First-principles data

We ran transition-state theory on rev-vdW-DF2//r2SCAN+rVV10 on the reaction O-H* + O-Ti(OEt)3* → (O)2Ti(OEt)2* + EtOH (later ligand exchange; following O-H* + Ti(OEt)4 → O-Ti(OEt)3* + EtOH; the grafted Ti is bonded to one O of the surface) on SiO2 (amorphous, OH coverage 4.1 nm⁻²) (1.45 nm² cell) (remark: r2SCAN+rVV10 missed its lab check on barriers; may be largely strain; one patch of a glass that a learned potential made; the products lie above the transition state) and found that its decimal log of the per-second rate constant for surmounting the reaction barrier at 100 °C is 4.0, its decimal log of the per-second rate constant for surmounting the reaction barrier at 200 °C is 5.7, its decimal log of the per-second rate constant for surmounting the reaction barrier at 300 °C is 6.8 and its decimal log of the per-second rate constant for surmounting the reaction barrier at 400 °C is 7.6.